Calculated properties

crystal, space group, case, functional, result
AgTaO3, R-3c, -, PBEsol, frequency of the highest optical mode at Γ in the computed cell 903.1 1/cm
LiSbSe₂, #8, -, PET-OMAD-S+D3(BJ) (machine-learned potential), frequency of the highest optical mode at Γ in the computed cell 261.0 1/cm
CoTe₂Zn, #115, +3% biaxial strain parallel to (001), CHGNet 0.3.0+D3(BJ) (machine-learned potential), frequency of the highest optical mode at Γ in the computed cell 189.7 1/cm; strain-induced change in total energy 4.048 meV per atom; ⟨σ∥⟩ (tension positive) 0.811 GPa
ordered Zn₀.₅Cd₀.₅CuF₄, #67, -, SevenNet-0 (machine-learned potential), frequency of the highest optical mode at Γ in the computed cell 469.7 1/cm; energy difference ΔE with respect to the I422 ordered configuration -1.955 meV per atom
ordered PbS₀.₂₅Se₀.₇₅, #139, -, GFN1-xTB (tight binding), frequency of the highest optical mode at Γ in the computed cell 262.4 1/cm
NbO₄, #124, -, MACE-MPA-0 (machine-learned potential), frequency of the highest optical mode at Γ in the computed cell 499.8 1/cm
O₆RuSnSr₂, #127, -, MACE-MPA-0 (machine-learned potential), frequency of the highest optical mode at Γ in the computed cell 714.1 1/cm; energy difference ΔE with respect to the I4/m ordered configuration -27.98 meV per atom
O₄Sr₃V, #221, -, CHGNet 0.3.0 (machine-learned potential), frequency of the highest optical mode at Γ in the computed cell 386.6 1/cm